First-principles data

At the HSE06 level, a Br dopant on an O site ($\mathrm{Br_{O}}$) in Al$_{2}$MgO$_{4}$ spinel (Fd-3m, #227) (remark: a further charge may be stable; this method missed its lab check) shows a lowest stable net charge of 0.00 e.
At the HSE06 level, a Pd dopant on a Bi site ($\mathrm{Pd_{Bi}}$) in monoclinic BiSbTe$_{3}$ (P2/m, #10) (chemically ordered alloy) (remark: a charge may not be stable; a further charge may be stable; this method missed its lab check) shows a lowest stable net charge of -3 e.
According to r²SCAN with HSE06 band edges, a Cr dopant on an Al site ($\mathrm{Cr_{Al}}$) in tetragonal AlInP$_{2}$ (P-4m2, #115) (remark: a charge may not be stable; this method missed its lab check) has a lowest stable net charge of -2 e.
At the DD-RSH-CAM level, a Bi dopant on a Mg site ($\mathrm{Bi_{Mg}}$) in cubic CdMg$_{3}$Te$_{4}$ (P-43m, #215) (chemically ordered alloy) shows a lowest stable net charge of -1 e.